Calculated properties

Ni2TlSe2 (I4/mmm, no. 139), (101) surface plane, 11.0 Å thick
functional: r²SCAN+rVV10
D(E) averaged from about 0.2 eV below to about 0.2 eV above EF: 0.805 states/eV per atom

Ga13C2 (R-3m, no. 166), (0001) surface plane, 11.9 Å thick
functional: PBEsol
D(E) averaged from about 0.2 eV below to about 0.2 eV above EF: 0.243 states/eV per atom

Ga2NP (P3m1, no. 156)
functional: PW91
D(E) averaged from about 0.2 eV below to about 0.2 eV above EF: 0.083 states/eV per atom

rocksalt manganese(II) oxide, (001) surface plane, 6.7 Å thick
functional: LDA
remark: not the ground state
D(E) averaged from about 0.2 eV below to about 0.2 eV above EF: 0.291 states/eV per atom
electron spin polarization in an energy window around EF: 18.35 %
max. atomic spin moment ms: 4.779 Bohr magnetons

BaSi2 (barium disilicide), (11-20) film, ≈10 Å thick, Ba → Sc substitution at the outermost Ba sites
functional: WC
D(E) averaged from about 0.2 eV below to about 0.2 eV above EF: 0.498 states/eV per atom

rhombohedral Sb (R-3m), (0001) surface, 18.4 Å film
functional: PBEsol
D(E) averaged from about 0.2 eV below to about 0.2 eV above EF: 0.114 states/eV per atom

MnFeNi (P3m1), (11-20) surface, 6.1 Å film
functional: LDA
remark: doubtful
D(E) averaged from about 0.2 eV below to about 0.2 eV above EF: 1.619 states/eV per atom

AlB2-type CaGa2, (11-20) surface plane, 4.3 Å thick
functional: r2SCAN
D(E) averaged from about 0.2 eV below to about 0.2 eV above EF: 0.750 states/eV per atom